ZrIn5 (space group Cm) was studied in r2SCAN, where its mean Bader basin volume (Zr) equals 18.9 Å³ and its mean Bader basin volume (In) equals 25.2 Å³.
tetragonal BiCu2Pd5Sr2 (space group P4/mbm, tetragonal) was studied in r2SCAN, where its mean Bader basin volume (Sr) equals 16.9 Å³, its mean Bader basin volume (Pd) equals 20.6 Å³, its mean Bader basin volume (Cu) equals 13.2 Å³ and its mean Bader basin volume (Bi) equals 25.2 Å³.
Within r2SCAN, orthorhombic ordered Zr1.5Ti0.5In (space group Cmmm, orthorhombic) is found to have a mean Bader basin volume (Zr) of 19.9 Å³, a mean Bader basin volume (Ti) of 16.6 Å³ and a mean Bader basin volume (In) of 26.5 Å³.
tetragonal As2HfNi4 (space group P42/mnm, tetragonal) was studied in r2SCAN, where its mean Bader basin volume (Hf) equals 13.6 Å³, its mean Bader basin volume (Ni) equals 11.2 Å³ and its mean Bader basin volume (As) equals 16.3 Å³.
Within r2SCAN, trigonal BaLaNpO6 (space group P-31c, trigonal) is found to have a mean Bader basin volume (Ba) of 26.8 Å³, a mean Bader basin volume (La) of 20.4 Å³, a mean Bader basin volume (Np) of 13.5 Å³ and a mean Bader basin volume (O) of 17.5 Å³.
Rb3K2AgBr6 (space group C2/m) was studied in r2SCAN+rVV10, where its mean Bader basin volume (Rb) equals 29.1 Å³, its mean Bader basin volume (K) equals 21.5 Å³, its mean Bader basin volume (Ag) equals 22.5 Å³ and its mean Bader basin volume (Br) equals 43.9 Å³.
monoclinic Ni7Ti3 (space group C2/m, monoclinic) was studied in r2SCAN, where its mean Bader basin volume (Ti) equals 9.1 Å³ and its mean Bader basin volume (Ni) equals 12.9 Å³.
Sr2ZnRhO6 (space group R-3) was studied in r2SCAN, where its mean Bader basin volume (Sr) equals 15.7 Å³, its mean Bader basin volume (Zn) equals 8.0 Å³, its mean Bader basin volume (Rh) equals 9.4 Å³ and its mean Bader basin volume (O) equals 12.3 Å³.
cubic Co2MgNb (space group Fm-3m, cubic) was studied in r2SCAN, where its mean Bader basin volume (Mg) equals 5.0 Å³, its mean Bader basin volume (Nb) equals 15.7 Å³ and its mean Bader basin volume (Co) equals 17.6 Å³.
Within r2SCAN, Rb2TlRhF6 (space group Fm-3m) is found to have a mean Bader basin volume (Rb) of 28.0 Å³, a mean Bader basin volume (Tl) of 25.4 Å³, a mean Bader basin volume (Rh) of 11.9 Å³ and a mean Bader basin volume (F) of 15.8 Å³.
rhombohedral ABBF (space group R3, rhombohedral) was studied in r2SCAN+rVV10, where its mean Bader basin volume (N) equals 14.4 Å³, its mean Bader basin volume (H) equals 2.6 Å³, its mean Bader basin volume (Be) equals 1.3 Å³, its mean Bader basin volume (B) equals 1.7 Å³, its mean Bader basin volume (O) equals 15.0 Å³ and its mean Bader basin volume (F) equals 16.2 Å³.
Within r2SCAN+U, rhombohedral FeO6RhTl2 (space group R3, rhombohedral) is found to have a mean Bader basin volume (Tl) of 15.7 Å³, a mean Bader basin volume (Fe) of 7.6 Å³, a mean Bader basin volume (Rh) of 11.3 Å³ and a mean Bader basin volume (O) of 11.2 Å³.
Ho2O3 (space group C2/m) was studied in r2SCAN, where its mean Bader basin volume (Ho) equals 13.0 Å³ and its mean Bader basin volume (O) equals 13.7 Å³.
Within r2SCAN, hexagonal BSZr2 (space group P63/mmc, hexagonal) is found to have a mean Bader basin volume (Zr) of 13.3 Å³, a mean Bader basin volume (B) of 17.3 Å³ and a mean Bader basin volume (S) of 22.2 Å³.
Within r2SCAN, orthorhombic GaLaPdY (space group Amm2, orthorhombic) is found to have a mean Bader basin volume (La) of 24.7 Å³, a mean Bader basin volume (Y) of 18.5 Å³, a mean Bader basin volume (Pd) of 29.9 Å³ and a mean Bader basin volume (Ga) of 27.5 Å³.
monoclinic C14H18N2O5Zn (space group C2/c, monoclinic) was studied in r2SCAN+rVV10, where its mean Bader basin volume (N) equals 8.8 Å³, its mean Bader basin volume (H) equals 5.2 Å³, its mean Bader basin volume (Zn) equals 10.1 Å³, its mean Bader basin volume (C) equals 8.3 Å³ and its mean Bader basin volume (O) equals 15.3 Å³.
orthorhombic GaIr6Zn5 (space group Immm, orthorhombic) was studied in r2SCAN, where its mean Bader basin volume (Ir) equals 17.6 Å³, its mean Bader basin volume (Zn) equals 9.5 Å³ and its mean Bader basin volume (Ga) equals 9.6 Å³.
Within r2SCAN, monoclinic MgRuY (space group P21/c, monoclinic) is found to have a mean Bader basin volume (Y) of 17.5 Å³, a mean Bader basin volume (Mg) of 9.1 Å³ and a mean Bader basin volume (Ru) of 38.4 Å³.
Within r2SCAN+rVV10, triclinic C6H24Cl6N3Sb (space group P-1, triclinic) is found to have a mean Bader basin volume (N) of 12.5 Å³, a mean Bader basin volume (H) of 5.3 Å³, a mean Bader basin volume (Sb) of 20.6 Å³, a mean Bader basin volume (C) of 9.3 Å³ and a mean Bader basin volume (Cl) of 32.6 Å³.
trigonal AgBr6TeTl (space group P312, trigonal) was studied in r2SCAN+rVV10, where its mean Bader basin volume (Tl) equals 32.4 Å³, its mean Bader basin volume (Ag) equals 20.1 Å³, its mean Bader basin volume (Te) equals 20.0 Å³ and its mean Bader basin volume (Br) equals 38.3 Å³.
Within r2SCAN, tetragonal CoNbRh2 (space group P4/mmm, tetragonal) is found to have a mean Bader basin volume (Nb) of 12.1 Å³, a mean Bader basin volume (Co) of 11.5 Å³ and a mean Bader basin volume (Rh) of 15.9 Å³.
Within r2SCAN, orthorhombic As4BaFe4Na (space group Cmmm, orthorhombic) is found to have a mean Bader basin volume (Na) of 10.8 Å³, a mean Bader basin volume (Ba) of 26.6 Å³, a mean Bader basin volume (Fe) of 13.2 Å³ and a mean Bader basin volume (As) of 29.1 Å³.
Within r2SCAN, trigonal AgIrO6V (space group P-31c, trigonal) is found to have a mean Bader basin volume (Ag) of 15.5 Å³, a mean Bader basin volume (Ir) of 10.9 Å³, a mean Bader basin volume (V) of 6.3 Å³ and a mean Bader basin volume (O) of 12.0 Å³.
Within r2SCAN, Ca3AgZn2 (space group P4/mmm) is found to have a mean Bader basin volume (Ca) of 15.3 Å³, a mean Bader basin volume (Ag) of 35.2 Å³ and a mean Bader basin volume (Zn) of 33.2 Å³.
Within r2SCAN+rVV10, rhombohedral BrN2Sr4 (space group R-3m, rhombohedral) is found to have a mean Bader basin volume (Sr) of 26.2 Å³, a mean Bader basin volume (N) of 22.7 Å³ and a mean Bader basin volume (Br) of 35.2 Å³.
triclinic AsCl3F2Rb2 (space group P-1, triclinic) was studied in r2SCAN+rVV10, where its mean Bader basin volume (Rb) equals 26.3 Å³, its mean Bader basin volume (As) equals 13.7 Å³, its mean Bader basin volume (Cl) equals 31.4 Å³ and its mean Bader basin volume (F) equals 15.8 Å³.
monoclinic AsFe2I8 (space group Cm, monoclinic) was studied in r2SCAN+U+rVV10, where its mean Bader basin volume (Fe) equals 14.9 Å³, its mean Bader basin volume (As) equals 18.8 Å³ and its mean Bader basin volume (I) equals 46.5 Å³.
monoclinic Rb2SbTl (space group P21/m, monoclinic) was studied in r2SCAN+rVV10, where its mean Bader basin volume (Rb) equals 33.6 Å³, its mean Bader basin volume (Tl) equals 47.3 Å³ and its mean Bader basin volume (Sb) equals 58.0 Å³.
Sc2CoZn16 (space group R3m) was studied in r2SCAN, where its mean Bader basin volume (Sc) equals 12.8 Å³, its mean Bader basin volume (Co) equals 14.4 Å³ and its mean Bader basin volume (Zn) equals 15.0 Å³.
Within r2SCAN, Ti6Ir5Cu (space group Immm) is found to have a mean Bader basin volume (Ti) of 9.2 Å³, a mean Bader basin volume (Ir) of 21.6 Å³ and a mean Bader basin volume (Cu) of 14.2 Å³.
tetragonal Pd9Sn2Y (space group P4/mmm, tetragonal) was studied in r2SCAN, where its mean Bader basin volume (Y) equals 13.1 Å³, its mean Bader basin volume (Pd) equals 17.0 Å³ and its mean Bader basin volume (Sn) equals 15.6 Å³.
cubic B12NaY (space group Fm-3m, cubic) was studied in r2SCAN, where its mean Bader basin volume (Na) equals 8.8 Å³, its mean Bader basin volume (Y) equals 14.9 Å³ and its mean Bader basin volume (B) equals 9.7 Å³.